DFT results

Q: What does r2SCAN give for a neutral Tl vacancy (V(Tl)) (site 2 of 2) in ScTl2BiSe4 (P2/m) (periodic cell with 32 atoms)?
A: The mean outward shift of the defect site's first shell of neighbours is -0.001 Å and the largest shift of a host atom is 0.128 Å.

Task: estimate the r2SCAN+rVV10 result for the (100) surface of Ni4Cu3Zn (I4/mmm) (7.9 Å film).
Answer: computed band gap 0.00 eV

Task: estimate the r2SCAN result for the double perovskite Ca2FeOsO6 (010) surface (P21/c) (slab thickness = 8.3 Å) (remark: doubtful: the run may have ended in a false, metastable or unconverged electronic or spin state).
Answer: ionization energy 4.92 eV

Task: estimate the rVV10 result for substitutional O on the N site (O(N)) in VNCl4 (P-1) (1 out of 6).
Answer: net spin moment of the cell 1 μB

Q: What does vdW-DF-cx give for RuIrCuAl (P4mm) (remark: doubtful: it includes the strain energy of another functional's geometry)?
A: The formation energy is -0.17 eV per atom.

Q: What does r2SCAN give for the CoPt2Ni2Si4 (11-20) surface (P3m1) (slab thickness = 7.8 Å)?
A: The work function is 4.96 eV.

Task: estimate the SevenNet-l3i5 (machine-learned potential) result for substitutional O on the P site (O(P)) in BaCu2P4 (Fddd) (1 out of 24).
Answer: substitution energy -1.44 eV

Task: estimate the vdW-DF2 result for a neutral Au vacancy (V(Au)) in Ba2Au (I4/mmm) (27-atom cell, Ba-rich growth conditions) (remark: doubtful: it includes the strain energy of another functional's geometry).
Answer: formation energy 0.23 eV

Q: What does vdW-DF-C09 give for a (110) surface slab of TiAg2Al (thickness of about 8 Å, with substitution of the outermost Ti by Nb)?
A: The density of states within about 0.2 eV of the Fermi level is 0.804 states/eV per atom.

Task: estimate the EAM (force field) result for Ni4Cu3Al (I4/mmm) (remark: doubtful: it relaxed to a cell whose proportions differ from the given one's by over 8%).
Answer: shear modulus (Hill average) 52.31 GPa, Young's modulus (Hill average) 135.4 GPa, elastic constant C11 152.9 GPa, elastic constant C12 93.20 GPa, elastic constant C13 89.64 GPa and elastic constant C33 139.6 GPa

Q: What does PBEsol give for the Sr3Ga2O6 (101) surface (I4/mmm) (slab thickness = 3.8 Å)?
A: The surface energy is 0.85 J/m².

Task: estimate the PBEsol result for the KLi2As (11-20) surface (R-3m) (slab thickness = 11.0 Å).
Answer: ionization energy 3.71 eV